Simulation summary

1. pristine RuAl(110), surface Ru atom (bonded to H, 6 Al and 4 Ru, and to B of the adsorbate; 0.1 Å above the adsorbate-free surface's top heavy atom; one of 2 alike) beside intact adsorbed BH3, coverage 1.00 × 10¹⁴ cm⁻²: PBEsol ΔSCF on r2SCAN+rVV10 geometries (remark: its lab check passed, but had no case like this; partly dissociated, with a bond stretched by over 18%; its calibration, in a metal, may not carry over) Ru 3d5/2 binding energy (referenced to the Fermi level, calibrated to one measured line) 279.02 eV
2. gas-phase dissociative ionization e⁻ + Si(OH)(OEt)2 → Si(OEt)2⁺ + OH + 2 e⁻: PBE0-D3(BJ)//ωB97X-D3(BJ) (remark: not checked against measurements) minimum energy thermochemically required for the reaction at 0 K 11.55 eV
3. NiSi2 (Fm-3m), free-standing 0.45 nm thick (100) film, 3 atomic layers, both faces Si-terminated, 300 K, current along [011]: RPBE on rescaled r2SCAN geometries (remark: not checked against measurements) ballistic conductance normalised to width 8.93 G₀/nm, Sharvin conductance per unit area 1.52 ×10¹⁵ S/m², ballistic conductance per unit area relative to bulk 2.55, conductivity relative to bulk at the same constant relaxation time 3.31
4. CoSn-type PbRh, r2SCAN-relaxed structure: PBEsol + Boltzmann transport with a constant mean free path (remark: not checked against measurements) three-axis-averaged transverse orbital Δρ/ρ(0) at Bℓ = 100 T nm (ℓ the mean free path) 0.71 %, three-axis-averaged transverse orbital Δρ/ρ(0) at Bℓ = 1000 T nm (ℓ the mean free path) 23 %, longitudinal Lorentz-force magnetoresistance Δρ/ρ0 (three-axis mean, B × mean free path = 100 T nm) 0.36 %, longitudinal Lorentz-force magnetoresistance Δρ/ρ0 (three-axis mean, B × mean free path = 1000 T nm) 11 %
5. MoO(acac)/Mo(110), acac: acetylacetonate: r2SCAN+rVV10//rev-vdW-DF2 (remark: the same calculation in rev-vdW-DF2 missed its lab check) formation energy relative to Mo(s), CH4(g), H2O(g) and H2(g) 1.75 eV
6. non-crystalline InGaZnO4 carrying 6.9 OH per nm² of surface, surface In atom (bonded to 4 O, and to Cl of the adsorbate; 1.4 Å below the adsorbate-free surface's top heavy atom) beside intact adsorbed Si2Cl6, coverage 0.86 × 10¹⁴ cm⁻²: HSE06 ΔSCF on r2SCAN+rVV10 geometries (remark: its lab check passed, but had no case like this; one small patch, and a learned potential made the glass; the surface is metastable, as it has a lower form; its calibration, in a metal, may not carry over; at best metastable, as a reacted form is lower; a bond of the surface opens) In 3d5/2 XPS binding energy referred to the vacuum level of the surface before adsorption and calibrated to a single measured peak 450.23 eV
7. aqueous equilibrium [Hf(H2O)8]⁴⁺ + Cl⁻ ⇌ [HfCl(H2O)7]³⁺ + H2O: PBE0-D3(BJ)/SMD//B3LYP-D4 with no outer waters (remark: the same calculation in ωB97M-V/SMD missed its lab check; the method's mean absolute error on like measurements is 8.8 log units) log K for binding at 25 °C 9.0
8. gas-phase EI fragmentation TeOF3 + e⁻ → [TeOF2]⁺ + F + 2e⁻: B2GP-PLYP-D3(BJ)//ωB97X-D3(BJ) (remark: not checked against measurements) minimum energy thermochemically required for the reaction at 0 K 12.87 eV
9. α-cristobalite SiO2(101) surface with 4.9 single silanol groups per nm², F atom (in F4HOW; bonded to W; one of 4 alike) of the adsorbed product of the step O-WF5* + H2O → O-WF4(OH)* + HF (earlier: WF6 binds at O-H and loses F as HF), coverage 0.61 × 10¹⁴ cm⁻²: PBEsol ΔSCF on r2SCAN+rVV10 geometries (remark: not checked against measurements; the product may have lower forms; less sure, as electrons probably drifted into a level that the hole pulls down) F 1s core-level shift (CLS) from the line of F bound to W in gas-phase WF6 -2.08 eV
10. gaseous AlMe(iBu), name: isobutyl(methyl)aluminium: ωB97X-D3(BJ) Hirshfeld charge q(Al) 0.36 e, methyl ligand Hirshfeld charge q(Me) -0.19 e, Hirshfeld charge on the isobutyl ligand -0.17 e, Hirshfeld ρs(Al) 0.74, Hirshfeld spin on the Me ligand 0.10, Hirshfeld spin population on the isobutyl ligand 0.15
11. solution-phase equilibrium C2H2O2S²⁻ + [Cu(H2O)6]²⁺ ⇌ [Cu(C2H2O2S)(H2O)3]⁰ + 3 H2O (solvent: water), ligand, in any protonation state: thioglycolate: ωB97M-V/C-PCM//B3LYP-D4 with no outer waters (remark: the same calculation in ωB97M-V/SMD missed its lab check) log K for binding at 25 °C 34.7
12. monoclinic (P21/c) Hf0.5Zr0.5O2 with Si on 6.25% of the cation sites, clamped to the polar phase's (001) plane at -3% biaxial strain, in its own lowest orientation, one quasi-random Hf15Zr15Si2O64 cell: r2SCAN+rVV10 (remark: the monoclinic phase is strongly distorted) Q_Bader(Si), mean 3.31 e, Q_Bader(Hf), mean 2.72 e, Q_Bader(Zr), mean 2.68 e, Q_Bader(O), mean -1.37 e